{"formula": "La6Sb5S", "sg": "C2/m", "xc": "r2SCAN+rVV10", "elastic constant C46 [GPa]": 19.7}